DFT results

With r2SCAN meta-GGA, we obtain for a La substitutional on Zr (La_Zr) in HZO (HfZrO4) (#2) (alloy with ordered site occupancies) an unpaired-electron count n_unp at a net charge of +1 of 0.0, an unpaired-electron count n_unp at a net charge of 0 of 1 and an unpaired-electron count n_unp at a net charge of -1 of 0.0.
With DFT (PBEsol), we obtain for Sn-doped polar orthorhombic Hf0.5Zr0.5O2 (Pca2₁) with Sn on 18.8% of cation sites (fully relaxed Hf13Zr13Sn6O64 supercell, one special quasi-random structure) (remark: not checked against measurements) a mean optical dielectric constant of 5.29.
Calculations on the gas-phase reaction MgCp2(PH3) → MgCp2 + PH3 with CCSD(T)//PBE0-D3(BJ) (remark: not checked against measurements; a ligand is only loosely held) yield a bond dissociation enthalpy (BDE) at 298 K of 7.3 kJ/mol.
Calculations on a (111)-oriented surface of cobalt disilicide (CoSi2) (#225) (outer planes as cut: Co/Si/Si/Co at depths of 0.0/0.8/2.3/3.1 Å) with rev-vdW-DF2 (remark: not checked against measurements) yield a specific surface energy (at mid-range chemical potentials) of 3.10 J/m², a specific surface energy (Si-poor limit) of 2.99 J/m² and a specific surface energy (Si-rich limit) of 3.20 J/m².
Calculations on the gas-phase dissociative electron attachment e⁻ + ZnCl2(NCMe) → ZnCl(NCMe)⁻ (as loosely held pieces) + Cl (NCMe: acetonitrile) with B2GP-PLYP-D3(BJ)//ωB97X-D3(BJ) (remark: not checked against measurements) yield a thermochemical threshold at 0 K of 2.37 eV.
Calculations on N on O's site in amorphous In-Ga-Zn oxide (In:Ga:Zn = 1:1:4) (at an O site originally bonded to Ga at 1.85 Å, Ga at 1.85 Å, Zn at 1.92 Å, Fermi level at the conduction band minimum, against ½N2 and ½O2) with r2SCAN meta-GGA (remark: a learned potential made the glass; not checked against measurements, and a related check on crystals missed; one site in one model) yield a formation energy of the defect in the +1 charge state of 5.38 eV and a formation energy of the defect in the -1 charge state of 3.84 eV.
Calculations on O solute at the CSL-matched Mo(110)‖Ru(0001) interface (area per solute 1.05 nm², surface cell ratio 15:16, relative rotation 24.7°, residual Ru strain 3% / 0.9%) with DFT (PBEsol) (remark: the same calculation in r2SCAN missed its lab check; an idealized interface, with no sites tried inside the Ru) yield a Rice-Wang strengthening energy per solute atom (positive = strengthening, negative = embrittling), solute remaining on the Mo surface of -3.03 eV.
Calculations on the gas-phase abstraction Rh(cod)Cp + H → Rh(cyclo[CH2CH2CHCHCH2CHCHCH])Cp + H2 (cod: 1,5-cyclooctadiene) with ωB97X-D3(BJ) yield a doublet TS entropy relative to isolated reactants (T = 298 K, p = 1 bar) of -94.5 J/(mol K) and a zero-point energy of the doublet transition state relative to the separated reactants of -6.6 kJ/mol.
Calculations on one Sc atom on a free-standing octahedral (1T) PtSe2 monolayer missing one Se atom from its upper face with HSE06+rVV10 on r2SCAN+rVV10 geometries (remark: not checked against measurements; from below, a trap on the path costs more to leave; leaving the opening costs more) yield a penetration barrier from above, relative to the landing site of 1.25 eV and an out-of-plane diffusion barrier across the sheet from the bottom side, from the landing site of 0.15 eV.
With ωB97M-V//ωB97X-D3(BJ), we obtain for the gas-phase dissociation SnMe3(OAc)⁺ → SnMe3 + OAc⁺ (rearranged) (remark: not checked against measurements) a 0 K dissociation energy of 3.48 eV.
Calculations on a Zn atom (bonded to 4 O at 1.93 to 2.01 Å) in amorphous In-Ga-Zn oxide (In:Ga:Zn = 3:1:1) (defect-free, quenched sample 2) with r2SCAN meta-GGA (remark: such values missed their lab check; a learned potential made the glass) yield a nuclear quadrupole coupling constant C_Q of ⁶⁷Zn of 22.0 MHz and an asymmetry parameter η of the electric field gradient tensor of 0.59.
With HSE06-D3//r2SCAN+rVV10, we obtain for SiH3(NEt2) adsorbed on β-Si3N4(0001) with 6.0 NH2 and 6.0 NH per nm² (molecular adsorption, coverage 0.67 nm⁻²) (remark: not checked against measurements) an adsorbate binding energy Eb (more negative = stronger binding) of -0.59 eV.
Calculations on *Al(CH3)3Cl + *Rh(CO)2 → *Al(CH3)2Cl + *Rh(CH3)(CO)2 on the mixed Al/Rh-terminated RhAl(110) surface with r2SCAN+rVV10//rev-vdW-DF2 (remark: this method puts whole depositions too far uphill; a pose with a barely broken bond is lower) yield a ΔrE for separately adsorbed species of -0.25 eV.
Calculations on a Ga atom (with a share of the trapped electrons; neighbours O at 1.83, 1.84 and 1.91 Å; nearest metal Ga at 2.45 Å; 1.44 Å from the defect) at an O vacancy (charge 0; the missing O was bonded to 1 In and 2 Ga; nearest metals Ga at 1.4 Å, Ga at 1.5 Å, In at 2.3 Å, In at 3.3 Å and In at 3.7 Å) in a-InGaZnO4 model prepared by cooling at 270 K/ps with HSE06 ΔSCF on r2SCAN geometries (remark: not checked against measurements; a learned potential made the glass; includes a lasting rearrangement of the glass) yield a Ga 2p core-level shift (CLS) from the mean Ga binding energy in the pristine film of -0.38 eV.
With PBE0-D3(BJ), we obtain for the gas-phase reaction SiH3(NMe2) + H2O → SiH3(OH) + HNMe2 a modulus of the imaginary harmonic frequency of the transition structure of 1090 cm^-1, a d(O-H) of the breaking bond in the transition state of 1.248 angstrom, a d(Si-N) of the breaking bond in the transition state of 1.864 angstrom, a length of the incipient N-H bond at the first-order saddle point of 1.238 angstrom and a length of the incipient Si-O bond at the first-order saddle point of 2.094 angstrom.
With r2SCAN+rVV10, we obtain for the 16-formula-unit anatase TiO2 supercell with 1 Te substituted for Ti (cell and ions fully relaxed at 0 GPa, C2) (remark: not checked against measurements) a smallest lattice constant of 3.797 angstrom, a second-longest unit-cell edge of 3.797 angstrom, a max(a, b, c) of 9.619 angstrom, a volume per f.u. of 34.67 Å^3 and a largest deviation of an atom from its ideal position of 0.22 angstrom.
With BEEF-vdW on rescaled rev-vdW-DF2 geometries, we obtain for In_Si in NbSi2(10-12) (Si-terminated, top-plane site) (remark: the same calculation in rev-vdW-DF2 missed its lab check on pure metals) a reaction energy of In-for-Si substitution by InH3 gas, with 3/2 H2(g) and solid Si as by-products of -1.48 eV and a ΔE_seg (this site minus the equivalent site at 4.1 Å depth) of -1.54 eV.
Calculations on tetragonal (P42/nmc) Hf0.5Zr0.5O2 with Ga on 6.25% of the cation sites and Ta on 6.25% of the cation sites (stress-free, one quasi-random Hf14Zr14Ga2Ta2O64 cell) with r2SCAN meta-GGA (remark: the same calculation in r2SCAN+rVV10 missed its lab check; the tetragonal cell has distorted in this method) yield an energy referenced to the polar Pca21 structure of 16.4 meV per formula unit.
Calculations on EtCOOH adsorbed on α-cristobalite SiO2(101) with 2.4 OSiMe3 and 2.4 OH per nm² (molecular adsorption, coverage 0.61 nm⁻²) with rev-vdW-DF2//r2SCAN+rVV10 (remark: not checked against measurements; distant slab atoms move, so it may depend on the cell's size; one of several forms of this termination; at best metastable, as a reacted form is lower in r2SCAN+rVV10) yield an adsorbate binding energy Eb (more negative = stronger binding) of -0.79 eV.
Calculations on the gas-phase dissociative ionization e⁻ + TMDSO → CH3SiH(O)CH3⁺ (rearranged) + SiHMe2 + 2 e⁻ (parent molecule: 1,1,3,3-tetramethyldisiloxane) with r2SCAN-D4//ωB97X-D3(BJ) (remark: not checked against measurements) yield a thermochemical threshold at 0 K of 10.71 eV.
Calculations on a surface Ru atom (bonded to H, 6 Al and 4 Ru, and to S of the adsorbate; 0.2 Å above the adsorbate-free surface's top heavy atom) beside reacted BuSH (split into C4H9S (on Ru) and H (on Ru)) on bare (110) face of RuAl (adsorbed at an areal density of 1.00/nm²) with RPBE ΔSCF on r2SCAN+rVV10 geometries (remark: its lab check passed, but had no case like this; other products may be lower) yield a Ru 3d5/2 binding energy shift relative to the substrate peak of 0.40 eV.
With r2SCAN meta-GGA, we obtain for a Zn atom (bonded to 4 O; 3.43 Å from the defect) at an O vacancy holding one H (charge -1; as H on metal; the missing O was bonded to 1 In, 1 Ga and 1 Zn; nearest metals Ga at 1.8 Å, Zn at 2.0 Å, In at 2.5 Å, Zn at 3.0 Å and Zn at 3.3 Å) in a-InGaZnO (In:Ga:Zn = 2:1:2) (remark: not checked against measurements; a learned potential made the glass; it may ionize in a larger cell; metals trap two of the electrons, and in HSE06 such forms are almost never as stable as charge +1; includes a lasting rearrangement of the glass; without the cell's charged background, about 0.2 eV higher per unit of positive charge; with the core hole its sign may differ) a Zn 1s binding energy shift without final-state effects, relative to the Zn average in the defect-free film of 0.62 eV and an initial-state Zn 1s core-level shift (CLS) from the same atom's binding energy in the pristine structure of 0.58 eV.
With DFT (PBEsol), we obtain for the band of the bend of OH bonded to two Al and Hf (the lower in wavenumber of 2 such; 2 modes per cell) at the reacting site after the step O-H* + HfCl4 → O-HfCl3* + HCl on hydroxylated α-Al2O3(0001) slab bearing 15.3 bridging OH per square nanometer of surface (A_cell = 1.4 nm²) (remark: such values missed their lab check in r2SCAN+rVV10; the product may have lower forms) an intensity-weighted band center in the harmonic approximation of 827 cm^-1.
Calculations on perovskite SrTiO3 with 4 Ca for Sr in 8 formula units (one quasi-random cell, (110) film clamped to the lattice of SrRuO3, space group P1) with r2SCAN+rVV10 (remark: not checked against measurements; functionals give different space groups; for one orientation of the dopants) yield an average length of the bonds to strontium of 2.692 angstrom, a shortest Sr–ligand distance of 2.475 angstrom, an effective number of nearest neighbors around Sr of 10.3, a greatest distance of any Sr atom from its ideal site of 0.18 angstrom, an average length of the bonds to calcium of 2.526 angstrom and a shortest Ca–ligand distance of 2.380 angstrom.